First-principles data

At the r²SCAN+rVV10 level, M'-GdTaO4(001) on a tetragonal Si3Ge(112) [diamond structure (110)] substrate shows an interface separation energy of 1.20 J m-2, a d_min (film–substrate) of 1.72 angstrom and an interface dipole potential of -1.19 eV.
At the r²SCAN with HSE06 band edges level, Ni3Au on amorphous HfO2 (remark: a learned potential made the glass; doubtful) shows a p-SBH of 3.46 eV.
At the r²SCAN+rVV10 with HSE06 band edges level, R-3m KErS2(0001) on Pmn21 Ag3AsS4(010) (remark: 4f levels left out) shows a valence band offset of KErS2 with respect to Ag3AsS4 of 1.18 eV and a conduction band offset of KErS2 with respect to Ag3AsS4 of 2.79 eV.
At the G0W0@r²SCAN level, AlSiCN (No. 156) shows a theoretical minimum direct band gap (G0W0+SOC) of 1.94 eV and a smallest vertical gap minus band gap by single-shot GW including spin-orbit effects of 0.00 eV.
At the r²SCAN+rVV10 level, hexagonal CdSe(11-20) on a monoclinic SrGeO3(10-1) substrate, lattice match 2 shows an interface separation energy of 0.546 J m-2, a d_min (film–substrate) of 2.21 angstrom and an interface dipole potential of 0.747 eV.
According to r²SCAN+rVV10, the HfO2(110) (polar orthorhombic hafnia structure)–Ta(110) interface has an interfacial distance of 1.65 angstrom.
At the r²SCAN+rVV10 with HSE06 band edges level, a cubic MgS(100)/monoclinic SrSiO3(11-1) junction shows a valence band offset of MgS with respect to SrSiO3 of 2.40 eV and a conduction band offset of MgS with respect to SrSiO3 of -0.221 eV.
At the r²SCAN+rVV10 level, tetragonal AgInS2(103) on a monoclinic ScAl3N4(010) [wurtzite (11-20)] substrate shows an interface separation energy of 1.16 J m-2, a d_min (film–substrate) of 1.71 angstrom and an interface dipole potential of 2.13 eV.